Computed values

According to DFT (r2SCAN), Ta6VPd in I4/mmm has an atomic volume of 17.1 A^3/atom.
According to DFT (r2SCAN), TiRhPt2 in P4/mmm has a 3d-projected electron count per Ti site in the occupied bands of 2.7, an occupied Ti 3d band center relative to the Fermi level of -2.93 eV, a 4d-projected electron count per Rh site in the occupied bands of 8.3, an occupied Rh 4d band center relative to the Fermi level of -2.83 eV, a 5d-projected electron count per Pt site in the occupied bands of 8.9 and an occupied Pt 5d band center relative to the Fermi level of -4.04 eV.
According to r²SCAN+U+rVV10, NaLiVBr6 in C2 has a Nv at 300 K of 3.4e+19 cm⁻³, an energy separation to the next valence band of the same spin of 0.21 eV and an energy distance to the opposite-spin VBM of 0.29 eV.
According to r²SCAN+rVV10, BaGeSiS4 in P21/m has an atomic volume of 25.4 A^3/atom.
According to r²SCAN+rVV10, KAuCl2 in R-3m has a ⟨V_Bader⟩(K) of 20.4 Å³, a ⟨V_Bader⟩(Au) of 28.1 Å³ and a ⟨V_Bader⟩(Cl) of 27.8 Å³.
According to DFT (r2SCAN), Mg2Ir5AlSi2 in P4/mbm has a ρλ figure of merit along the worst transport axis of 42.5 ×10⁻¹⁶ Ω m².
At the r²SCAN+rVV10 level, C6H6KLiO7 in P-1 shows a mh at 10° to [001] of 7.1 m₀, an effective hole mass along a direction 20° from the a axis of 27 m₀ and a hole effective mass at 21° from the normal to the ac plane of 46 m₀.
At the DFT (r2SCAN) level, MnAu7 in Fm-3m shows a G of 17.8 GPa, an E-modulus of 51.4 GPa, a negative ratio of transverse to axial strain of 0.44, a volumetric mass density of 17.1 g/cm3, a bulk modulus B of 144 GPa and a universal anisotropic index of 0.97.
At the DFT (r2SCAN) level, HfZr2Zn in P4/mmm shows a bandwidth of hyperbolic dispersion of 0.00 eV and an average interband ε₂ between 800 and 2500 nm of 33.
According to DFT (r2SCAN), K2PaTeO6 in P4mm has a mean Bader charge on potassium atoms of 0.85 e, a mean Bader charge on protactinium atoms of 2.95 e, a mean Bader charge on tellurium atoms of 2.81 e and a mean Bader charge on oxygen atoms of -1.25 e.
At the hybrid DFT (HSE06) level, RbTl2SbO4 in Cm shows a computed minimum direct band gap of 3.32 eV, a computed energy gap including spin-orbit interaction of 3.26 eV and a computed direct band gap with SOC of 3.26 eV.
According to DFT (r2SCAN), CsPaGeO5 in C2/c has a 5p-projected electron count per Cs site in the occupied bands of 5.9, a centre of gravity of the occupied Cs 5p states with respect to the top of the valence band of -5.86 eV, a 6d-projected electron count per Pa site in the occupied bands of 1.6, a centre of gravity of the occupied Pa 6d states with respect to the top of the valence band of -2.98 eV, a 5f-projected electron count per Pa site in the occupied bands of 1.5 and a centre of gravity of the occupied Pa 5f states with respect to the top of the valence band of -1.71 eV.
At the r²SCAN+rVV10 level, CuAu-I ordered InGaAs2 in P-4m2 shows a m*_DOS (electrons) of 0.031 m₀, a conduction band effective density of states Nc at 300 K of 1.4e+17 cm⁻³, an E_CB2 − E_CB1 of 1.32 eV, a hole effective mass mh* of 0.33 m₀, a mh* (DOS) of 0.78 m₀ and a Nv at 300 K of 1.7e+19 cm⁻³.
At the DFT (r2SCAN) level, SrIrV2O8 in P-3m1 shows a mean Bader charge on strontium atoms of 1.71 e, a mean Bader charge on iridium atoms of 2.04 e, a mean Bader charge on vanadium atoms of 2.25 e and a mean Bader charge on oxygen atoms of -1.03 e.
At the DFT (r2SCAN) level, K2OsF6 in P-3m1 shows a cohesive energy with SOC of 4.16 eV/atom.
At the DFT (r2SCAN) level, VMo2S4 in C2/c shows a formation energy relative to the convex hull of 8 meV per atom, a cohesive energy of the solid of 4.96 eV/atom and a volumetric mass density of 5.31 g/cm3.
At the DFT (r2SCAN) level, SrCa2Cu6 in P6/mmm shows a mean Bader charge on strontium atoms of 1.33 e, a mean Bader charge on calcium atoms of 1.39 e and a mean Bader charge on copper atoms of -0.68 e.
At the r²SCAN+rVV10 level, Au2GeTe2 in P21/c shows a hole effective mass at 2° from [101] of 0.17 m₀, a hole effective mass at 10° from [10−1] of 1.1 m₀ and a hole effective mass along the b axis of 1.1 m₀.
According to DFT (r2SCAN), NdZnSn in P63/mmc has a G of 47.7 GPa, an E-modulus of 116 GPa, a negative ratio of transverse to axial strain of 0.21, a volumetric mass density of 7.33 g/cm3, a bulk modulus B of 65.4 GPa and a universal anisotropic index of 0.50.
At the DFT (r2SCAN) level, Tl2Ba2AgO6 in C2/m shows a ΔHf of -1.45 eV/atom.
At the DFT (r2SCAN) level, Ti2Co2IrPtZn2 in P-4m2 shows a B0 of 191 GPa.
According to DFT (r2SCAN), Sr3Pd20P6 in Fm-3m has a B0 of 143 GPa.
According to r²SCAN+U, CrP2O6 in C2/c has an elastic tensor component C46 of -23.4 GPa.
At the DFT (r2SCAN) level, ScAl3 (scandium trialuminide) in R-3m shows an ε2^inter(3 eV) of 20 and an ε2^inter(5 eV) of 12.